Calculated properties

When regular Ga-O bond near the a-Al₂O₃/a-InGaZnO₄ interface (2.3 Å into the amorphous InGaZnO4 from interface 1, total charge 0, reaction: among the atoms of Ga-O + HF, a step that breaks Ga-O and O-H and forms O-H) is calculated with DFT-r2SCAN (remark: one path at one site in one model; a more direct path may be much lower; only H's modes are counted; not checked against measurements), the ZPE(TS) − ZPE(initial state), H isotope is -0.066 eV, the ZPE correction to Ea,fwd with D in place of H is -0.047 eV, the zero-point vibrational energy correction to the reverse activation barrier, ordinary hydrogen (¹H) is -0.063 eV, the ZPVE correction to the reverse reaction barrier with D is -0.045 eV, the ZPE correction to ΔE_rxn with ordinary hydrogen (protium) is -0.003 eV and the ZPE correction to ΔE_rxn with D in place of H is -0.002 eV.
When a Si dangling bond (backed by three Si, a model of the Pb1 centre) near the interface of Si4O5N2 on Si(001) (1.0 Å into the Si from interface 2, total charge -1, reaction: Si-H + H in a bond of the channel → bare Si + H2) is calculated with DFT-r2SCAN (remark: one path at one site in one model; the bonds that change differ from those named; only H's modes are counted; the same calculation in HSE06 missed its lab check), the ZPE(TS) − ZPE(initial state), H isotope is -0.121 eV, the ZPE correction to Ea,fwd with D in place of H is -0.085 eV, the zero-point vibrational energy correction to the reverse activation barrier, ordinary hydrogen (¹H) is -0.085 eV, the ZPVE correction to the reverse reaction barrier with D is -0.060 eV, the ZPE correction to ΔE_rxn with ordinary hydrogen (protium) is -0.036 eV and the ZPE correction to ΔE_rxn with D in place of H is -0.026 eV.
When a regular Si-N bond near the interface of nitrided SiO2 on Si(001) (1.5 Å into the amorphous SiO2 from interface 1, total charge 0, reaction: Si-N + H2 → Si-H + H-N) is calculated with DFT-r2SCAN (remark: one path at one site in one model; may include a change elsewhere in the stack; the reactants have a lower arrangement; only H's modes are counted; not checked against measurements), the ZPE(TS) − ZPE(initial state), H isotope is 0.008 eV, the ZPE correction to Ea,fwd with D in place of H is 0.006 eV, the zero-point vibrational energy correction to the reverse activation barrier, ordinary hydrogen (¹H) is -0.160 eV, the ZPVE correction to the reverse reaction barrier with D is -0.113 eV, the ZPE correction to ΔE_rxn with ordinary hydrogen (protium) is 0.168 eV and the ZPE correction to ΔE_rxn with D in place of H is 0.119 eV.
When a regular O atom near the interface of amorphous HfO2 on amorphous InGa3Zn2O8 (0.9 Å into the amorphous HfO2 from interface 2, total charge +1, reaction: O-H → H on another O, sought towards the channel's middle) is calculated with DFT-r2SCAN (remark: one path at one site in one model; the reactants have a lower arrangement; only H's modes are counted; not checked against measurements), the ZPE(TS) − ZPE(initial state), H isotope is -0.139 eV, the ZPE correction to Ea,fwd with D in place of H is -0.098 eV, the zero-point vibrational energy correction to the reverse activation barrier, ordinary hydrogen (¹H) is -0.145 eV, the ZPVE correction to the reverse reaction barrier with D is -0.102 eV, the ZPE correction to ΔE_rxn with ordinary hydrogen (protium) is 0.006 eV and the ZPE correction to ΔE_rxn with D in place of H is 0.004 eV.
When a C dangling bond (backed by three Si, a C adatom over a second-layer C) near the interface of nitrided SiO2 on the polar faces of 4H-SiC (0.5 Å into the amorphous SiO2 from interface 1, the Si face, (0001), of 4H-SiC against nitrided SiO2, total charge +1, reaction: C-H + H on an anion → bare C + H2) is calculated with DFT-r2SCAN (remark: one path at one site in one model; the bonds that change differ from those named; an end point may not be fully relaxed; more than one step, with one saddle converged; the path dips below its start; the reactants have a lower arrangement; only H's modes are counted; the same calculation in HSE06 missed its lab check), the ZPE(TS) − ZPE(initial state), H isotope is -0.247 eV, the ZPE correction to Ea,fwd with D in place of H is -0.175 eV, the zero-point vibrational energy correction to the reverse activation barrier, ordinary hydrogen (¹H) is 0.015 eV, the ZPVE correction to the reverse reaction barrier with D is 0.011 eV, the ZPE correction to ΔE_rxn with ordinary hydrogen (protium) is -0.262 eV and the ZPE correction to ΔE_rxn with D in place of H is -0.185 eV.
We ran r2SCAN+rVV10 on an O vacancy near the interface of amorphous HfO₂ on single-layer WS₂ (6.1 Å into the amorphous HfO2 from interface 1, total charge +1, reaction: H in the O vacancy → the vacancy + H on a nearby anion) (remark: one path at one site in one model; only H's modes are counted, with one too many at the saddle; not checked against measurements) and found that its ZPE(TS) − ZPE(initial state), H isotope is -0.025 eV, its ZPE correction to Ea,fwd with D in place of H is -0.017 eV, its zero-point vibrational energy correction to the reverse activation barrier, ordinary hydrogen (¹H) is -0.128 eV, its ZPVE correction to the reverse reaction barrier with D is -0.091 eV, its ZPE correction to ΔE_rxn with ordinary hydrogen (protium) is 0.103 eV and its ZPE correction to ΔE_rxn with D in place of H is 0.073 eV.
We ran DFT-r2SCAN on an As dangling bond (backed by three Ga) near the interface of HfO2 on GaAs(110) (1.3 Å into the GaAs from interface 1, the upper (110) face of GaAs against HfO2, total charge 0, reaction: As• + H2 → As-H + H) (remark: one path at one site in one model; the released atom ends up bonded, not free; an end point may not be fully relaxed; the path dips below its start; the reactants have a lower arrangement; only H's modes are counted; not checked against measurements) and found that its ZPE(TS) − ZPE(initial state), H isotope is -0.091 eV, its ZPE correction to Ea,fwd with D in place of H is -0.065 eV, its zero-point vibrational energy correction to the reverse activation barrier, ordinary hydrogen (¹H) is -0.030 eV, its ZPVE correction to the reverse reaction barrier with D is -0.021 eV, its ZPE correction to ΔE_rxn with ordinary hydrogen (protium) is -0.061 eV and its ZPE correction to ΔE_rxn with D in place of H is -0.043 eV.
We ran DFT-r2SCAN on a regular Hf-O bond near the interface of monoclinic HfO2(001) on amorphous SiO2 (0.3 Å into the monoclinic HfO2 from interface 1, total charge 0, reaction: Hf-O + NH3 → Hf-NH2 + H-O) (remark: one path at one site in one model; only H's modes are counted, with one too many at the saddle; not checked against measurements) and found that its ZPE(TS) − ZPE(initial state), H isotope is -0.077 eV, its ZPE correction to Ea,fwd with D in place of H is -0.054 eV, its zero-point vibrational energy correction to the reverse activation barrier, ordinary hydrogen (¹H) is -0.044 eV, its ZPVE correction to the reverse reaction barrier with D is -0.031 eV, its ZPE correction to ΔE_rxn with ordinary hydrogen (protium) is -0.033 eV and its ZPE correction to ΔE_rxn with D in place of H is -0.023 eV.
We ran r2SCAN+rVV10 on an O vacancy near the interface of amorphous SiO2 on monolayer MoS2 (2.5 Å into the amorphous SiO2 from interface 1, total charge 0, reaction: Si-Si + HF → Si-F + H-Si) (remark: one path at one site in one model; only H's modes are counted; not checked against measurements) and found that its ZPE(TS) − ZPE(initial state), H isotope is -0.146 eV, its ZPE correction to Ea,fwd with D in place of H is -0.103 eV, its zero-point vibrational energy correction to the reverse activation barrier, ordinary hydrogen (¹H) is -0.090 eV, its ZPVE correction to the reverse reaction barrier with D is -0.063 eV, its ZPE correction to ΔE_rxn with ordinary hydrogen (protium) is -0.057 eV and its ZPE correction to ΔE_rxn with D in place of H is -0.040 eV.
When an O vacancy near the interface of amorphous HfO2 on amorphous In3GaZn2O8 (0.8 Å into the amorphous HfO2 from interface 1, total charge +1, reaction: H in the O vacancy → the vacancy + H on a nearby anion) is calculated with DFT-r2SCAN (remark: one path at one site in one model; more than one step, with one saddle converged; the products have a lower arrangement; only H's modes are counted; not checked against measurements), the ZPE(TS) − ZPE(initial state), H isotope is -0.080 eV, the ZPE correction to Ea,fwd with D in place of H is -0.057 eV, the zero-point vibrational energy correction to the reverse activation barrier, ordinary hydrogen (¹H) is -0.223 eV, the ZPVE correction to the reverse reaction barrier with D is -0.158 eV, the ZPE correction to ΔE_rxn with ordinary hydrogen (protium) is 0.143 eV and the ZPE correction to ΔE_rxn with D in place of H is 0.101 eV.
When an N vacancy near the interface of SiO2 on the polar faces of GaN (3.9 Å into the GaN from interface 1, the Ga face, (0001), of GaN against SiO2, total charge +2, reaction: H in the N vacancy → the vacancy + H on a nearby anion) is calculated with DFT-r2SCAN (remark: one path at one site in one model; only H's modes are counted; not checked against measurements), the ZPE(TS) − ZPE(initial state), H isotope is -0.004 eV, the ZPE correction to Ea,fwd with D in place of H is -0.003 eV, the zero-point vibrational energy correction to the reverse activation barrier, ordinary hydrogen (¹H) is -0.166 eV, the ZPVE correction to the reverse reaction barrier with D is -0.117 eV, the ZPE correction to ΔE_rxn with ordinary hydrogen (protium) is 0.162 eV and the ZPE correction to ΔE_rxn with D in place of H is 0.114 eV.
When regular O site near the interface between amorphous InGaZnO₄ and amorphous SiO₂ on top of it, model 2 (5.7 Å into the amorphous SiO2 from interface 2, total charge +1, reaction: O-H → H on another O, sought towards the channel's middle) is calculated with DFT-r2SCAN (remark: one path at one site in one model; only H's modes are counted, with one too many at the saddle; not checked against measurements), the ZPE(TS) − ZPE(initial state), H isotope is -0.074 eV, the ZPE correction to Ea,fwd with D in place of H is -0.053 eV, the zero-point vibrational energy correction to the reverse activation barrier, ordinary hydrogen (¹H) is -0.075 eV, the ZPVE correction to the reverse reaction barrier with D is -0.053 eV, the ZPE correction to ΔE_rxn with ordinary hydrogen (protium) is 0.001 eV and the ZPE correction to ΔE_rxn with D in place of H is 0.001 eV.
We ran DFT-r2SCAN on Ge dangling-bond defect of the Ge_2O≡Ge type near the interface of SiO₂ on Ge(001) (0.6 Å into the Ge from interface 1, total charge 0, reaction: Ge-H → bare Ge + H in a nearby bond) (remark: one path at one site in one model; only H's modes are counted; not checked against measurements) and found that its ZPE(TS) − ZPE(initial state), H isotope is -0.067 eV, its ZPE correction to Ea,fwd with D in place of H is -0.047 eV, its zero-point vibrational energy correction to the reverse activation barrier, ordinary hydrogen (¹H) is -0.043 eV, its ZPVE correction to the reverse reaction barrier with D is -0.031 eV, its ZPE correction to ΔE_rxn with ordinary hydrogen (protium) is -0.023 eV and its ZPE correction to ΔE_rxn with D in place of H is -0.016 eV.
We ran DFT-r2SCAN on a •Si≡SiO2 dangling-bond center close to the interface between SiO₂ and (110)-oriented Si₀.₇₅Ge₀.₂₅ biaxially strained to Si (1.4 Å into the amorphous SiO2 from interface 1, total charge 0, reaction: Si-H → bare Si + H in a nearby bond) (remark: one path at one site in one model; the bonds that change differ from those named; a lower spin state wasn't relaxed; only H's modes are counted, with one too many at the saddle; the same calculation in HSE06 missed its lab check) and found that its ZPE(TS) − ZPE(initial state), H isotope is -0.069 eV, its ZPE correction to Ea,fwd with D in place of H is -0.049 eV, its zero-point vibrational energy correction to the reverse activation barrier, ordinary hydrogen (¹H) is -0.056 eV, its ZPVE correction to the reverse reaction barrier with D is -0.040 eV, its ZPE correction to ΔE_rxn with ordinary hydrogen (protium) is -0.013 eV and its ZPE correction to ΔE_rxn with D in place of H is -0.010 eV.
We ran DFT-r2SCAN on an As dangling bond (back-bonded to two Ga and one In) near the Al₂O₃/In₀.₅Ga₀.₅As(110) interface (1.1 Å into the In0.5Ga0.5As from interface 2, the lower (110) face of In0.5Ga0.5As against Al2O3, total charge +1, reaction: As-H + H in a bond of the channel → bare As + H2) (remark: one path at one site in one model; the bonds that change differ from those named; the products have a lower arrangement; only H's modes are counted; not checked against measurements) and found that its ZPE(TS) − ZPE(initial state), H isotope is -0.060 eV, its ZPE correction to Ea,fwd with D in place of H is -0.042 eV, its zero-point vibrational energy correction to the reverse activation barrier, ordinary hydrogen (¹H) is -0.093 eV, its ZPVE correction to the reverse reaction barrier with D is -0.066 eV, its ZPE correction to ΔE_rxn with ordinary hydrogen (protium) is 0.033 eV and its ZPE correction to ΔE_rxn with D in place of H is 0.023 eV.
We ran DFT-r2SCAN on O vacancy near the amorphous HfO₂/amorphous InGaZnO₄ interface (0.1 Å into the amorphous InGaZnO4 from interface 2, total charge 0, reaction: the O vacancy + H2 → 2 H on its cations) (remark: one path at one site in one model; only H's modes are counted, with one too many at the saddle; not checked against measurements) and found that its ZPE(TS) − ZPE(initial state), H isotope is -0.060 eV, its ZPE correction to Ea,fwd with D in place of H is -0.043 eV, its zero-point vibrational energy correction to the reverse activation barrier, ordinary hydrogen (¹H) is -0.030 eV, its ZPVE correction to the reverse reaction barrier with D is -0.021 eV, its ZPE correction to ΔE_rxn with ordinary hydrogen (protium) is -0.030 eV and its ZPE correction to ΔE_rxn with D in place of H is -0.021 eV.